First-principles data

According to r2SCAN, YHf2Co3 (P4/mmm) has a volume magnetization μ0M of 0.26 T and a spin polarization at the Fermi level of 45 %. At the r2SCAN level, AmSi2O2N2 (P1) shows a volume magnetization μ0M of 0.90 T. According to r2SCAN, Zr2Cr3Ir (Cmcm) has a volume magnetization μ0M of 0.23 T and a spin polarization at the Fermi level of -10 %. At the r2SCAN+U level, Ba2CuZnCr2F14 (C2/c) shows a volume magnetization μ0M of 0.22 T. At the r2SCAN level, NiRh2Ir3 (C2/c) shows a volume magnetization μ0M of 0.20 T and a spin polarization at the Fermi level of 8 %. According to r2SCAN, VMn4Co10Ge5 (R-3m) has a volume magnetization μ0M of 1.16 T and a spin polarization at the Fermi level of 95 %. At the r2SCAN level, Mn3Co (P4/mmm) shows a volume magnetization μ0M of 1.06 T and a spin polarization at the Fermi level of 6 %. At the r2SCAN+rVV10 level, Pb2U3Se8 (C2/m) shows a volume magnetization μ0M of 0.17 T and a spin polarization at the Fermi level of 100 %. At the r2SCAN level, Cr2FeNi9 (P4/mmm) shows a volume magnetization μ0M of 1.17 T and a spin polarization at the Fermi level of 24 %. According to r2SCAN, TaCo2Pd (P4/mmm) has a volume magnetization μ0M of 0.20 T and a spin polarization at the Fermi level of -83 %. According to r2SCAN, Fe3PdAs4 (Pm) has a volume magnetization μ0M of 0.19 T and a spin polarization at the Fermi level of 56 %. At the r2SCAN+rVV10 level, TiVSe4 (P2/m) shows a volume magnetization μ0M of 0.11 T and a spin polarization at the Fermi level of 59 %. According to r2SCAN+U, Na2InMoF8 (Cmmm) has a volume magnetization μ0M of 0.21 T. According to r2SCAN, MnCoP6 (C2/m) has a volume magnetization μ0M of 0.19 T and a spin polarization at the Fermi level of -93 %. According to r2SCAN, VRh5Ga4 (Cmmm) has a volume magnetization μ0M of 0.013 T and a spin polarization at the Fermi level of -2 %. At the r2SCAN level, BiHfIrO6 (P-31c) shows a volume magnetization μ0M of 0.19 T and a spin polarization at the Fermi level of -99 %. At the r2SCAN level, YHf2Sn (Cmcm) shows a volume magnetization μ0M of 0.016 T and a spin polarization at the Fermi level of 46 %. At the r2SCAN level, Tl2Cu2MnS4 (C2/m) shows a volume magnetization μ0M of 0.23 T and a spin polarization at the Fermi level of 45 %. At the r2SCAN level, HfTiCoRh (F-43m) shows a volume magnetization μ0M of 0.33 T and a spin polarization at the Fermi level of 53 %. According to r2SCAN+U, LaNiO3 (P4/mbm) has a volume magnetization μ0M of 0.21 T and a spin polarization at the Fermi level of 100 %. At the r2SCAN+U level, Rb2KCrF6 (Fm-3m) shows a volume magnetization μ0M of 0.20 T. At the r2SCAN+U level, BiCr3(BO3)4 (R32) shows a volume magnetization μ0M of 0.53 T. According to r2SCAN+U, Rb2NaMnO4 (P21/m) has a volume magnetization μ0M of 0.17 T. At the r2SCAN level, Ru2WGa (Fm-3m) shows a volume magnetization μ0M of 0.13 T and a spin polarization at the Fermi level of 75 %. At the r2SCAN+rVV10 level, Ba2MnSe4 (Pnma) shows a volume magnetization μ0M of 0.17 T and a spin polarization at the Fermi level of 100 %. At the r2SCAN level, VCoPt2 (P4/mmm) shows a volume magnetization μ0M of 0.025 T and a spin polarization at the Fermi level of 79 %. According to r2SCAN, Na2Cu2MnTe4 (C2/m) has a volume magnetization μ0M of 0.19 T and a spin polarization at the Fermi level of 41 %. According to r2SCAN, V6FeGa (Pm-3) has a volume magnetization μ0M of 0.077 T and a spin polarization at the Fermi level of -3 %. At the r2SCAN+U level, YMn2PaO8 (C2) shows a volume magnetization μ0M of 0.51 T. According to r2SCAN, SrAg2GaF8 (P2/m) has a volume magnetization μ0M of 0.069 T. According to r2SCAN+rVV10, Tl3CeY2Se6 (C2/m) has a volume magnetization μ0M of 0.033 T. According to r2SCAN+U+rVV10, Rb3VCl7 (P4/mbm) has a volume magnetization μ0M of 0.037 T.